Simulation summary

Q: What does r2SCAN meta-GGA give for PuNi5 in P6/mmm?
A: The total magnetic moment per atom is 0.49 Bohr magnetons per atom.

Q: What does r2SCAN meta-GGA give for NaAmBO3 in C2/m?
A: The total magnetic moment per atom is 1.17 Bohr magnetons per atom.

Task: estimate the r2SCAN+rVV10 result for rhombohedral CrTe8Ti3 in R-3m.
Answer: total magnetic moment per atom 0.00 Bohr magnetons per atom

Q: What does r2SCAN meta-GGA give for monoclinic Cu2GeMnS2Te2 in C2?
A: The total magnetic moment per atom is 0.00 Bohr magnetons per atom.

Q: What does r2SCAN meta-GGA give for cubic F12Li4RbZn3 in Im-3?
A: The total magnetic moment per atom is 0.05 Bohr magnetons per atom.

Q: What does r2SCAN meta-GGA give for orthorhombic Ba4GeZn3 in Pmm2?
A: The total magnetic moment per atom is 0.05 Bohr magnetons per atom.

Task: estimate the r2SCAN+rVV10 result for monoclinic CsFeScTe3 in P21/m.
Answer: total magnetic moment per atom 0.00 Bohr magnetons per atom

Q: What does r2SCAN+U give for NaGdCu2F8 in I422?
A: The total magnetic moment per atom is 0.42 Bohr magnetons per atom.

Task: estimate the r2SCAN meta-GGA result for tetragonal Co2La2P4Pd in P-4m2.
Answer: total magnetic moment per atom 0.00 Bohr magnetons per atom

Task: estimate the r2SCAN+rVV10 result for orthorhombic BrI3U in Cmcm.
Answer: total magnetic moment per atom 0.00 Bohr magnetons per atom

Task: estimate the r2SCAN+U result for PuGeF7 in P21.
Answer: total magnetic moment per atom 0.56 Bohr magnetons per atom

Task: estimate the r2SCAN meta-GGA result for tetragonal MnRu4V5 in P4/mmm.
Answer: total magnetic moment per atom 0.27 Bohr magnetons per atom

Task: estimate the r2SCAN meta-GGA result for tetragonal B2CoMnSc in I-4m2.
Answer: total magnetic moment per atom 0.00 Bohr magnetons per atom

Task: estimate the r2SCAN+U result for PbMn(PO4)2 in C2/m.
Answer: total magnetic moment per atom 0.00 Bohr magnetons per atom

Q: What does r2SCAN meta-GGA give for tetragonal Al2CuMn in P4/mmm?
A: The total magnetic moment per atom is 0.71 Bohr magnetons per atom.

Task: estimate the r2SCAN+rVV10 result for monoclinic K3NaNp2Te6 in C2/m.
Answer: total magnetic moment per atom 0.00 Bohr magnetons per atom